Calculated properties

MgO8Si2Zn3 in C2, neutral Vac_Si defect, periodic cell with 28 atoms by HSE (remark: doubtful) -> calculated widest gap near the Fermi level 2.629 eV
intermetallic PdSn in P63/mmc by EV93 -> density of states within about 0.2 eV of the Fermi level 0.465 states/eV per atom, mean Fermi velocity 8.265 10⁵ m/s
AlOCl, sheet by HSE -> calculated widest gap near the Fermi level 5.830 eV, calculated gap between filled and empty levels 5.830 eV
hafnium tin sulfide (HfSnS4) in Imma, Bi_Hf defect, 1 out of 4 by r²SCAN -> lattice constant a 7.421 Å, lattice constant b 7.347 Å, lattice constant c 10.59 Å, mean distance from the doped site to its 6 nearest neighbours 2.722 Å, change in volume per atom 2.421 %
cesium rubidium gold chloride (CsRbAuCl) in R3m by r²SCAN -> calculated widest gap near the Fermi level 3.146 eV, calculated gap between filled and empty levels 3.146 eV
Ba3In2WO9 in P-3m1, neutral Ba vacancy (site 2 of 2), 45-atom cell by r²SCAN -> calculated widest gap near the Fermi level 2.929 eV, calculated gap between filled and empty levels 0.076 eV
yttrium nitride (Y3N2) in R-3m, (11-20) facet, 6.9 Å thin film by r²SCAN+SOC -> work function 2.97 eV
Ga2Al2NP3 in Cm, (010) surface, 5.5 Å film by r²SCAN -> electron affinity 4.61 eV
rhombohedral AlLaO3, Hg_Al defect, 1 out of 14 by PBE0 (remark: doubtful: the run may have ended in a false, metastable or unconverged electronic or spin state) -> calculated widest gap near the Fermi level 4.422 eV, calculated gap between filled and empty levels 0.000 eV; vs experiment: undoped AlLaO3 (perovskite, R-3c): band gap 5.6 eV
PbO in P63mc by vdW-DF-cx -> hole mass (harmonic mean over directions) 1.305 m_e
HfSSe3Zr in Cm, 2D slab, 3L by HSE06+D3 -> mean distance to the nearest neighbour 2.600 Å, height between the outermost atoms 15.76 Å, mean spacing of the layers 6.301 Å
titanium gallium fluoride (TiGa2F8) in C2/m, (010) facet, 10.3 Å thin film by HISS+SOC -> calculated smallest direct gap 2.890 eV